When a surface Ti atom (bonded to H and 5 N; 0.1 Å below the adsorbate-free surface's top heavy atom; one of 2 alike) beside intact adsorbed SiH3(NiPr2) on bare TiN (100) substrate (surface coverage 0.86 nm⁻²) is calculated with r2SCAN on r2SCAN+rVV10 geometries, the Bader charge of Ti (ground state) is 1.82 e and the Bader charge of Ti (with the core hole, counting its charge) is 1.44 e.